At the HSE06 level, AlInGa₂O₆ (space group R3) (remark: doubtful: it includes the strain energy of another functional's geometry) shows an energy relative to the composition-weighted average of InGaO₃ and AlGaO₃ in their R3c forms of 21.72 meV/atom.